DFT results

clean Ru(0001), reaction Hf(NMe2)4 → C8H23HfN4* + H* (by C-H scission; Hf(NMe2)4 = tetrakis(dimethylamido)hafnium) at a full inhibitor layer of acetylacetone (enol) (bound by Hacac → C5H7O2* + ½ H2; 2.5 per nm²), less one molecule per cell,, A = 1.57 nm², P = 10 Pa; transition-state theory on r2SCAN+rVV10 (remark: not checked against measurements; with estimated vibrations); log10 of the prefactor of the reaction from the adsorbed state in s⁻¹ (250 °C): 8.6; log10 of the rate constant of the reaction from the adsorbed state in s⁻¹ (250 °C): 5.0
bare Cu(111), reaction [C2H3O2]* + MoCl5 → Cl* + [C2H3O2]MoCl4* at a full inhibitor layer of acetic acid (bound by AcOH → C2H3O2* + ½ H2; 6.7 per nm²), less one molecule per cell,, 1.48 nm² cell, gas at 10 Pa; transition-state theory on r2SCAN+rVV10 (remark: not checked against measurements; from a constrained structure, not a true saddle; the adsorbed precursor is ionized, so this holds only at about one per cell; the rate leaves out the wait in a deeper state, so may be far too fast; the top may be a constrained point on the way into the layer; with estimated vibrations); log10 of the prefactor of the reaction from the adsorbed state in s⁻¹ (400 °C): 12.2; log10 of the rate constant of the reaction from the adsorbed state in s⁻¹ (400 °C): 10.3